Simulation summary

HISS + one-dimensional multiphonon theory with HSE06 coupling run on gallium(III) nitride (GaN), Ga-site Pt (Pt_Ga), overall spin moment 1 μB when the defect charge is +2, 2 μB when it is +1 (remark: such values missed their lab check badly, and real capture can be far faster) finished: hole capture cross-section σp at 300 K via direct multiphonon emission, defect charge q = +1 before capture = 1.1e-16 cm²
RPBE on r²SCAN+rVV10 geometries run on single Mg atom on unsupported monolayer hexagonal BN with a six-atom ring hole passivated by 6 H, one per rim atom (remark: the same calculation in r2SCAN+rVV10 missed its lab check) finished: binding energy at the most stable site, relative to the free atom (positive = bound) = -0.06 eV, energy at the penetration transition state, referenced to the free atom = 1.93 eV, ΔE at the most stable site, relative to an adatom on the defect-free sheet = 0.01 eV, energy difference between the penetration transition state and an adatom on the pristine sheet, positive if the transition state is higher = 1.87 eV